First-principles data

1. pristine Ru(0001), reaction [C4H9S]* + CoCp(CO)2 → [C4H9S]Co(C5H5)(CO)* + CO (CoCp(CO)2 = dicarbonyl(cyclopentadienyl)cobalt) at a full inhibitor layer of butanethiol (bound by BuSH → C4H9S* + ½ H2; 5.7 per nm²), less one molecule per cell,, 10 Pa gas pressure, 1.57 nm² cell: transition-state theory on optB88-vdW//r2SCAN+rVV10 (remark: not checked against measurements; from a constrained structure, not a true saddle; the top may be a constrained point on the way into the layer; with estimated vibrations) log10 of the rate constant from the adsorbed state in s⁻¹ at 250 °C -1.5
2. amorphous HfO$_{2}$ with 6.7 OH per 100 Å² of surface, reaction O-H* + Hf(OtBu)4 → O-Hf(OtBu)3* + tBuOH (Hf(OtBu)4 = tetrakis(tert-butoxo)hafnium) at a full inhibitor layer of trimethoxy(propyl)silane (bound by Si(nPr)(OMe)3 + H* → SiC5H13O2* + CH4O; 2.5 per nm²), 10 Pa gas pressure, 1.19 nm² cell: transition-state theory on ωB97M-V//r2SCAN+rVV10 (remark: not checked against measurements; crowded by its periodic images; from a constrained structure, not a true saddle; one patch of a glass that a learned potential made; with estimated vibrations) log10 of the rate constant from the adsorbed state in s⁻¹ at 250 °C -30.8
3. amorphous Si3N4 with 4.3 NH2 and 4.3 NH per nm², carrying the product of N-H* + RuCp2 → N-Ru(C5H5)* + CpH, reaction Ru(C5H5)* + H2 → RuH* + CpH, 10 Pa gas pressure, 1.16 nm² cell: transition-state theory on ωB97M-V//r2SCAN+rVV10 (remark: not checked against measurements; from a constrained structure, not a true saddle; its edge-sharing tetrahedra may be unusually reactive; one patch of a glass that a learned potential made; the reference surface relaxed to a lower form; the slab has a lower form; the surface rearranged as it relaxed; with estimated vibrations) log10 of the rate constant from the adsorbed state in s⁻¹ at 250 °C 4.0
4. amorphous SiO$_{2}$ with 4.1 OH per 100 Å² of surface, reaction WF6 → WF5* + F* (opening one of the surface's Si-O bonds), 10 Pa gas pressure, 1.45 nm² cell: transition-state theory on optB88-vdW//r2SCAN+rVV10 (remark: r2SCAN+rVV10 missed its lab check on sticking probabilities; one patch of a glass that a learned potential made; the slab has a lower form; with estimated vibrations) log10 of the rate constant from the adsorbed state in s⁻¹ at 250 °C 1.4